Computed values

| formula | space group | system | method | remark | result |
|---|---|---|---|---|---|
| intermetallic PdIn₂ | R3̄m, rhombohedral | using the AgIn₂ cell parameters | r²SCAN | - | electronic DOS in a window of about ±0.2 eV centered on the Fermi energy 0.403 states/eV per atom; avg. Fermi velocity vF 9.030 10⁵ m/s |
| intermetallic BaCuSn₃ | I4mm, tetragonal | - | r2SCAN+SOC | - | electronic DOS in a window of about ±0.2 eV centered on the Fermi energy 0.241 states/eV per atom |
| ordered Ta₀.₅Nb₀.₅W₃ | Cmmm, orthorhombic | - | r2SCAN-L | - | electronic DOS in a window of about ±0.2 eV centered on the Fermi energy 0.387 states/eV per atom |
| Au5Ag | Cmmm | -1% uniaxial strain along [010] | r²SCAN | - | electronic DOS in a window of about ±0.2 eV centered on the Fermi energy 0.276 states/eV per atom; strain-induced change in total energy 0.309 meV per atom; uniaxial tensile stress (negative in compression) -0.412 GPa |
| SnPt3Ge2 | P6/mmm | - | PBEsol | doubtful | electronic DOS in a window of about ±0.2 eV centered on the Fermi energy 0.632 states/eV per atom |
| VIr2Ni2 | C2/m | - | r²SCAN | doubtful: the average over energy may be far from the value at the Fermi level itself, and can even change the other way | electronic DOS in a window of about ±0.2 eV centered on the Fermi energy 1.216 states/eV per atom |
| SbO₂At | Cmcm, orthorhombic | +2% (001) biaxial strain | r2SCAN+D3(BJ) | - | electronic DOS in a window of about ±0.2 eV centered on the Fermi energy 0.374 states/eV per atom; strain-induced change in total energy 9.475 meV per atom; mean in-plane stress (negative in compression) 3.459 GPa |
| intermetallic Ba₂CoIn | R3m, rhombohedral | - | vdW-DF-cx | - | electronic DOS in a window of about ±0.2 eV centered on the Fermi energy 1.033 states/eV per atom; avg. Fermi velocity vF 2.400 10⁵ m/s |
| intermetallic VRh₂Pt | P4/mmm, tetragonal | - | OFR2 | doubtful: the average over energy may be far from the value at the Fermi level itself, and can even change the other way | electronic DOS in a window of about ±0.2 eV centered on the Fermi energy 0.940 states/eV per atom |
| SnZrSe₃Te | P3m1, trigonal | using the ZrTiSe₃Te cell parameters | SCAN | - | electronic DOS in a window of about ±0.2 eV centered on the Fermi energy 0.232 states/eV per atom |
| LuSi (lutetium silicide) | Cmcm, orthorhombic | - | r²SCAN | - | electronic DOS in a window of about ±0.2 eV centered on the Fermi energy 0.416 states/eV per atom; avg. Fermi velocity vF 5.410 10⁵ m/s; ħω_p (directional average) 4.255 eV; product of resistivity and electron mean free path, averaged over directions 16.03 10⁻¹⁶ Ω m² |
| Al5N4Sb | R3m | - | r²SCAN | - | electronic DOS in a window of about ±0.2 eV centered on the Fermi energy 0.088 states/eV per atom |